When Sr replacing Hf paired with a vacant O site in monoclinic HfO$_{2}$ (charge +1, spin 1/2, on the O site with 3 Hf at a mean 2.08 Å, about C1 symmetry, nucleus: Hf with 7 O at 2.05 to 2.19 Å, 2.06 Å from the atom with the most spin) is calculated with HSE06 hybrid DFT (remark: this charge is never the stable one), the Voronoi spin population of the atom is -0.023 electrons, the s-projected spin magnetization within the atom's PAW sphere is -0.001 electrons, the p-orbital spin population in the atom's PAW sphere is -0.001 electrons and the d-orbital spin population in the atom's PAW sphere is -0.024 electrons. We ran r2SCAN meta-GGA on a near-interface Si-O bond in HfO$_{2}$/SiO$_{2}$ on Si(110) (1.0 Å into the amorphous SiO2 from interface 1, the upper (110) face of Si against SiO2, total charge 0, reaction: among the atoms of Si-O + H2, a step that breaks H-H and forms O-H and Si-H) (remark: one path at one site in one model; may include a change elsewhere in the stack; the reactants have a lower arrangement; not checked against measurements) and found that its ΔE$_{rxn}$ is 0.96 eV.